First-principles data

| Formula | Space group | System | Functional | Result | experimental value |
|---|---|---|---|---|---|
| P8Se11O | P1, No. 1 | - | r²SCAN+D3(BJ) | D_calc 3.850 g cm⁻³; average nearest-neighbour interatomic distance 2.190 Å; length of lattice vector a 4.439 Å; lattice parameter b 9.852 Å; cell length c 11.18 Å; average distance from the O site to its 2 nearest neighbors 1.661 Å | - |
| AlGa2N3 | Cm, No. 8 | Cm ordering, 39% unlike pairs | DFT-r2SCAN | D_calc 5.206 g cm⁻³; average nearest-neighbour interatomic distance 1.916 Å; length of lattice vector a 11.62 Å; lattice parameter b 3.160 Å; cell length c 7.501 Å; angle β between the conventional lattice vectors a and c 105.1 degrees | - |
| WSSe | R3m | - | HSE06+D3 | D_calc 8.556 g cm⁻³; average nearest-neighbour interatomic distance 2.435 Å | - |
| Ga2Co4FeMn | R3m, No. 160 | R3m ordering, 75% unlike pairs | DFT-r2SCAN | D_calc 8.768 g cm⁻³; average nearest-neighbour interatomic distance 2.444 Å; length of lattice vector a 4.014 Å; cell length c 39.58 Å | - |
| HfAc2N2Se2 | I4/mmm, No. 139 | - | DFT-HSE06 | D_calc 9.181 g cm⁻³; average nearest-neighbour interatomic distance 2.523 Å; length of lattice vector a 4.330 Å; cell length c 15.79 Å; mean first-shell distance at the Se site 2.763 Å | - |
| ZnCuRhY3Cd3 | P-62c, No. 190 | - | DFT-r2SCAN | D_calc 7.316 g cm⁻³; average nearest-neighbour interatomic distance 2.829 Å; length of lattice vector a 7.481 Å; cell length c 7.828 Å; average distance from the Cd site to its 12 nearest neighbors 3.104 Å | - |
| CdRhSr2N | P4/mmm, No. 123 | - | DFT-PBEsol | D_calc 6.066 g cm⁻³; average nearest-neighbour interatomic distance 2.500 Å; length of lattice vector a 5.402 Å; cell length c 3.796 Å; average distance from the Cd site to its 8 nearest neighbors 3.301 Å | - |
| Zn4Pb4Se2Te3S3 | Pm, No. 6 | - | DFT-PBEsol | D_calc 6.848 g cm⁻³; average nearest-neighbour interatomic distance 2.589 Å; length of lattice vector a 7.209 Å; lattice parameter b 4.045 Å; cell length c 14.65 Å; angle β between the conventional lattice vectors a and c 101.4 degrees | - |
| ZnSnHg3Te5 | R3m, No. 160 | - | DFT-PBEsol | D_calc 8.800 g cm⁻³; average nearest-neighbour interatomic distance 2.950 Å; length of lattice vector a 4.206 Å; cell length c 52.60 Å; average distance from the Hg site to its 6 nearest neighbors 3.021 Å | - |
| TiIrO4 | Pmmm | - | DFT-r2SCAN | D_calc 7.966 g cm⁻³; average nearest-neighbour interatomic distance 1.958 Å; length of lattice vector a 6.087 Å; lattice parameter b 6.436 Å; cell length c 6.472 Å | - |
| Co6Hf4ZnMg3 | Pm, No. 6 | - | DFT-r2SCAN | D_calc 9.161 g cm⁻³; average nearest-neighbour interatomic distance 2.564 Å; length of lattice vector a 7.366 Å; lattice parameter b 4.257 Å; cell length c 7.390 Å; angle β between the conventional lattice vectors a and c 109.4 degrees | - |
| KCsS | Pnma, No. 62 | - | DFT-r2SCAN | D_calc 3.221 g cm⁻³; average nearest-neighbour interatomic distance 3.288 Å; length of lattice vector a 8.628 Å; lattice parameter b 5.178 Å; cell length c 9.418 Å; average distance from the Cs site to its 11 nearest neighbors 3.795 Å | - |
| M-carbon (C) | - | - | DFT-r2SCAN | D_calc 3.366 g cm⁻³; average nearest-neighbour interatomic distance 1.522 Å; length of lattice vector a 9.170 Å; lattice parameter b 2.518 Å; cell length c 4.138 Å; angle β between the conventional lattice vectors a and c 97.02 degrees | C (phase not stated): density = 3.52 g/cm³ (denser of two forms listed) |
| TaSi2C3 | P3m1, No. 156 | - | r²SCAN+rVV10 | D_calc 6.902 g cm⁻³; average nearest-neighbour interatomic distance 1.843 Å; length of lattice vector a 2.819 Å; cell length c 9.546 Å; average distance from the Ta site to its 7 nearest neighbors 2.731 Å | - |
| Au4CdCa3Ba3 | Cm, No. 8 | - | DFT-PBEsol | D_calc 7.129 g cm⁻³; average nearest-neighbour interatomic distance 3.073 Å; length of lattice vector a 18.82 Å; lattice parameter b 4.428 Å; cell length c 9.026 Å; angle β between the conventional lattice vectors a and c 117.4 degrees | - |
| Fe4Zr5Si3 | C2 | - | DFT-PBEsol | D_calc 6.021 g cm⁻³; average nearest-neighbour interatomic distance 2.326 Å; length of lattice vector a 10.09 Å; lattice parameter b 8.760 Å; cell length c 5.434 Å; angle β between the conventional lattice vectors a and c 118.7 degrees | - |
| HgBeGe2As4 | I-42m, No. 121 | - | DFT-r2SCAN | D_calc 6.072 g cm⁻³; average nearest-neighbour interatomic distance 2.347 Å; length of lattice vector a 5.649 Å; cell length c 11.22 Å; average distance from the Hg site to its 4 nearest neighbors 2.588 Å | - |
| V3Pb4O10 | I4/mmm, No. 139 | - | DFT-r2SCAN | D_calc 8.925 g cm⁻³; average nearest-neighbour interatomic distance 2.104 Å; length of lattice vector a 3.862 Å; cell length c 28.49 Å; mean first-shell distance at the Pb site 2.724 Å | - |
| SnTaZrTe6 | Cm, No. 8 | - | r²SCAN+rVV10 | D_calc 6.979 g cm⁻³; average nearest-neighbour interatomic distance 2.840 Å; length of lattice vector a 21.44 Å; lattice parameter b 3.873 Å; cell length c 6.631 Å; angle β between the conventional lattice vectors a and c 91.77 degrees | - |
| AlRu2Nb | P4/mmm, No. 123 | P4/mmm ordering, 33% unlike pairs | DFT-r2SCAN | D_calc 9.162 g cm⁻³; average nearest-neighbour interatomic distance 2.658 Å | - |
| CuIrFe4Ge2 | P-4m2, No. 115 | - | DFT-PBEsol | D_calc 10.75 g cm⁻³; average nearest-neighbour interatomic distance 2.536 Å; length of lattice vector a 3.700 Å; cell length c 7.048 Å; average distance from the Cu site to its 8 nearest neighbors 2.530 Å | - |
| SrCr7O12 | Im-3 | - | DFT-PBEsol | D_calc 5.442 g cm⁻³; average nearest-neighbour interatomic distance 1.963 Å; length of lattice vector a 7.323 Å; mean first-shell distance at the Cr site 1.940 Å | - |
| GaRhIrSc3 | I4/mmm, No. 139 | - | DFT-r2SCAN | D_calc 7.969 g cm⁻³; average nearest-neighbour interatomic distance 2.798 Å; length of lattice vector a 4.607 Å; cell length c 19.62 Å; average distance from the Ga site to its 12 nearest neighbors 3.009 Å | - |
| FeNb3ZrN5 | Imm2, No. 44 | - | DFT-PBEsol | D_calc 7.814 g cm⁻³; average nearest-neighbour interatomic distance 2.126 Å; length of lattice vector a 3.107 Å; lattice parameter b 4.321 Å; cell length c 15.70 Å; average distance from the Fe site to its 6 nearest neighbors 2.204 Å | - |
| Ta5C3P2 | R-3m, No. 166 | - | DFT-r2SCAN | D_calc 12.91 g cm⁻³; average nearest-neighbour interatomic distance 2.289 Å; length of lattice vector a 3.233 Å; cell length c 42.76 Å; mean first-shell distance at the Ta site 2.231 Å | - |
| Sc5Sb4Se | Immm, No. 71 | - | DFT-r2SCAN | D_calc 5.348 g cm⁻³; average nearest-neighbour interatomic distance 2.886 Å; length of lattice vector a 4.099 Å; lattice parameter b 5.822 Å; cell length c 20.58 Å; average distance from the Se site to its 6 nearest neighbors 2.865 Å | - |
| Sn2Pb5Te7 | Immm, No. 71 | - | DFT-r2SCAN | D_calc 7.518 g cm⁻³; average nearest-neighbour interatomic distance 3.225 Å; length of lattice vector a 4.589 Å; lattice parameter b 6.490 Å; cell length c 32.14 Å; average distance from the Te site to its 6 nearest neighbors 3.246 Å | - |
| Ga2Au2ZrMg2 | R-3m, No. 166 | - | DFT-r2SCAN | D_calc 8.537 g cm⁻³; average nearest-neighbour interatomic distance 2.686 Å; length of lattice vector a 4.372 Å; cell length c 23.73 Å; average distance from the Zr site to its 14 nearest neighbors 3.053 Å | - |
| Ir4MnNd2As3 | P-4m2, No. 115 | - | DFT-PBEsol | D_calc 12.72 g cm⁻³; average nearest-neighbour interatomic distance 2.580 Å; length of lattice vector a 4.136 Å; cell length c 10.21 Å; average distance from the Nd site to its 16 nearest neighbors 3.223 Å | - |
| Nb2Ag2SeS5 | Cm, No. 8 | 3 GPa | DFT-r2SCAN | D_calc 5.637 g cm⁻³; average nearest-neighbour interatomic distance 2.433 Å; average distance from the Nb site to its 6 nearest neighbors 2.499 Å | - |
| ReTa8 | I4/mmm, No. 139 | - | DFT-r2SCAN | D_calc 17.10 g cm⁻³; average nearest-neighbour interatomic distance 2.805 Å; length of lattice vector a 9.876 Å; cell length c 3.254 Å; average distance from the Re site to its 8 nearest neighbors 2.790 Å | - |
| In2SnSi3O11 | P1 | - | r²SCAN+D3(BJ) | D_calc 4.279 g cm⁻³; average nearest-neighbour interatomic distance 1.749 Å; length of lattice vector a 5.345 Å; lattice parameter b 5.346 Å; cell length c 9.245 Å; average distance from the In site to its 5 nearest neighbors 2.106 Å | - |